Calculated properties

r²SCAN with HSE06 band edges run on CoBO₃ in R-3c, no. 167, aluminum substituting for boron (Al_B), in equilibrium with the host's decomposition products finished: formation energy with Fermi level in mid gap = 1.82 eV
HSE06 run on barium magnesium aluminum arsenide (Ba₂MgAl₂As₄) in C2/m, no. 12, (001) surface, Ba-terminated, with As beneath, from the bulk band edges (remark: The ionisation energy lies outside the usual range, so it may be wrong) finished: ionization potential = 1.56 eV
r²SCAN with HSE06 band edges run on Pb4ZrTi3O12 in I4mm, N on O's site, site 8d at 0.25 0 0.82 finished: emission width at 300 K (electron capture at charge 0) = 0.62 eV
r²SCAN+rVV10 with HSE06 band edges run on strontium zinc phosphide (Sr₂ZnP₂) in Ibam, no. 72, lithium substituting for zinc (Li_Zn), under the most favorable growth conditions for the defect finished: formation energy with Fermi level at valence band top (charge 0) = 0.65 eV, formation energy with Fermi level at valence band top (charge -1) = 0.67 eV
HSE06 run on baddeleyite (zirconia), pair made of lanthanum substituting for zirconium and germanium substituting for zirconium (La_Zr–Ge_Zr) finished: binding energy (positive if they attract) (Fermi level at mid-gap) = 0.59 eV, binding energy (positive if they attract) (Fermi level at the conduction band's bottom) = -0.14 eV, binding energy (positive if they attract) (between neutral defects) = 0.98 eV
r²SCAN+U run on lanthanum tungsten oxide (La₃WO₇) in P2₁/m, no. 11, (12-1) surface, O-terminated, with O and O beneath finished: mean surface energy = 0.85 J/m², mean tensile surface stress averaged over directions = 0.8 N/m
r²SCAN with HSE06 band edges run on MgCN2 in R-3m, interstitial N, in the growth that favours it most finished: formation energy with Fermi level in mid gap = 5.28 eV
r2SCAN run on Ni₀.₇₅Pd₀.₂₅Si in Pnma, no. 62, random solid solution finished: mean nearest neighbour distances (Ni–Ni) = 2.72 Å, mean nearest neighbour distances (Ni–Pd) = 2.74 Å, mean nearest neighbour distances (Ni–Si) = 2.36 Å, mean nearest neighbour distances (Pd–Pd) = 2.79 Å, mean nearest neighbour distances (Pd–Si) = 2.46 Å
r2SCAN run on UGeS in P4/nmm, no. 129, (001) surface, S-terminated, with U beneath finished: tensile surface stress averaged over directions = 2.1 N/m
r²SCAN+rVV10 with HSE06 band edges run on barium mercury selenide (BaHgSe₂) in Pmc2₁, no. 26, nitrogen substituting for selenium (N_Se), on the 2b lattice site at 0.5, 0.02, 0.28 finished: unpaired electrons (charge +2) = 1, unpaired electrons (charge +1) = 0.00, unpaired electrons (charge 0) = 1, unpaired electrons (charge -1) = 0.00
HSE06 run on Al2AsP in P-4m2, Al vacancy finished: transition level above valence band (+3/+1) = 0.59 eV, transition level below conduction band (+3/+1) = 1.33 eV, transition level above valence band (+1/-1) = 1.08 eV, transition level below conduction band (+1/-1) = 0.84 eV, transition level above valence band (-1/-2) = 1.19 eV, transition level below conduction band (-1/-2) = 0.73 eV
r2SCAN run on vanadium silicide (V₆Si₅) in Ibam, no. 72, (010) surface, Si-terminated, with VSi beneath and, on the other side, VSi-terminated, with V beneath finished: mean surface energy = 2.14 J/m², mean tensile surface stress averaged over directions = 3.0 N/m
r²SCAN with HSE06 band edges run on half-Heusler HfCoSb, tellurium substituting for antimony (Te_Sb) (remark: further charges may be stable) finished: transition level above valence band (+1/0) = 1.44 eV, transition level below conduction band (+1/0) = 0.03 eV
HSE06 run on C14H12N4PbS2 in Pc, (100) surface, ending in H over half a plane of C, N, H (out of HS) and C, from the bulk band edges finished: electron affinity = 2.45 eV
r2SCAN run on strontium magnesium silicide (SrMgSi) in Pnma, no. 62, Mg_Sr–Sr_Mg double antisite, charge: 0 finished: energy to exchange two nearby atoms = 1.69 eV
r2SCAN run on Eu2PdH4 in Pnma, (010) surface, ending in H over Eu2PdH2 finished: tensile surface stress averaged over directions = 0.9 N/m
r²SCAN with HSE06 band edges run on orthorhombic arsenic pentoxide, molybdenum substituting for arsenic (Mo_As), Wyckoff position 4a at (0.12, 0.65, 0.9), chemical potentials set by the host's decomposition phases finished: formation energy with Fermi level at valence band top (charge +1) = -1.68 eV, formation energy with Fermi level at valence band top (charge 0) = 1.02 eV, formation energy with Fermi level at valence band top (charge -1) = 4.81 eV
r²SCAN+rVV10 run on Sr₂CaBi₂ intermetallic in P-3m1, no. 164, (10-11) surface, Sr-terminated, with Bi beneath, from the bulk band edges finished: ionization potential = 2.66 eV
r2SCAN run on olivine-type Mg₂SiS₄, (100) surface, Mg-terminated, with 2 S beneath, from the bulk band edges finished: ionization potential = 7.16 eV
r2SCAN run on strontium diazenide in I4/mmm, no. 139, (110) surface, SrN₂-terminated, with SrN₂ beneath finished: work function = 1.83 eV
r²SCAN with HSE06 band edges run on La₄Si₂O₇S₃ in I4₁/amd, no. 141, antisite sulfur on the oxygen sublattice (S_O), Wyckoff site 8e at 0, 0.25, 0.14, growth conditions giving the lowest defect formation energy finished: formation energy with Fermi level in mid gap = 1.31 eV
r²SCAN+rVV10 run on HfGe₂F₈ in C2/m, no. 12, (201) surface, Ge-terminated, with 2 F and F beneath, from the bulk band edges finished: electron affinity = 2.17 eV
r²SCAN with HSE06 band edges run on baddeleyite-type hafnium oxide, gold interstitial (Auᵢ), under the most favorable growth conditions for the defect (remark: further charges may be stable) finished: formation energy with Fermi level in mid gap = 5.87 eV
r²SCAN+rVV10 with HSE06 band edges run on MgZnSe2 in Cm, Al on Mg's site, site 2a at 0.25 0 0.74 finished: transition level above valence band (+1/0) = 2.96 eV, transition level below conduction band (+1/0) = 0.04 eV